Simulation summary

Formula, Functional, Remark, lg(k_fwd/s⁻¹) at 200 °C, lg(k_fwd/s⁻¹) at 300 °C, lg(k_fwd/s⁻¹) at 400 °C, "lg(k_rev/s⁻¹) at 300 °C, site-normalised, unit coverages"
AlH* dissociation to Al* and H* on the Mo(110) surface, harmonic transition-state theory on optB88-vdW//rev-vdW-DF2, the same calculation in rev-vdW-DF2 missed its lab check on barriers, 11.5, 11.7, 11.9, 9.2
the reaction CCHCH(O)CHCHC* → CCHCHC(O)CHC* + H* on Ru(10-15), harmonic transition-state theory on rev-vdW-DF2, this method missed its lab check on barriers, 3.9, 5.6, 6.9, -2.1